Computed values

We ran r2SCAN on tetragonal InH2F in P4/mmm, tetragonal (uniaxial strain ∥ [001]: +1.5%) and found that its lattice constant a is 3.747 Å, its lattice constant c is 4.354 Å, its density is 3.689 g/cm³, its mean distance to the nearest neighbour is 1.949 Å, its shortest distance from H to its first shell of neighbours is 1.874 Å and its longest distance from H to its first shell of neighbours is 1.874 Å.
When tetragonal LaGeAs in I-4m2, tetragonal is calculated with r²SCAN+SOC, the density of states within about 0.2 eV of the Fermi level is 0.459 states/eV per atom.
We ran r2SCAN on alpha-tungsten monoboride in I41/amd, tetragonal (uniaxial strain ∥ [001]: -1.5%) and found that its lattice constant a is 3.146 Å, its lattice constant c is 16.65 Å, its density is 15.69 g/cm³, its mean distance to the nearest neighbour is 2.108 Å, its shortest distance from B to its first shell of neighbours is 1.891 Å and its longest distance from B to its first shell of neighbours is 1.891 Å. In experiments on unstrained WB (tetragonal, I41/amd), the density is 16 g/cm³ (X-ray density). In experiments on unstrained WB (α-MoB type, tetragonal, I41/amd), a = 3.115, c = 16.92 Å.
When B1 strontium monotelluride (uniaxial strain ∥ [111]: +1%) is calculated with PBE (remark: without LO-TO splitting), the highest zone-center phonon is 110 cm-1.
When orthorhombic tungsten molybdenum nitride (WMo2N3) in Cmc21, orthorhombic (P = 5 GPa) is calculated with r2SCAN, the longest distance from N to its first shell of neighbours is 2.188 Å and the change in volume is -1.298 %.
We ran AM05 on tetragonal ordered Zr0.5Hf0.5O2 in P-4m2, tetragonal ((001) plane strained biaxially by +1%) and found that its volume is 11.2 Å³/atom.
We ran MACE-MPA-0+D3(BJ) (machine-learned potential) on monoclinic ordered Sn0.5Si0.5O2 in C2, monoclinic and found that its lowest optical phonon at the zone centre (negative if imaginary) is 46.51 cm⁻¹.
When Hf3ZrO8 in P1 (P1 order with 50% unlike pairs) is calculated with PBEsol, the volume is 11.4 Å³/atom.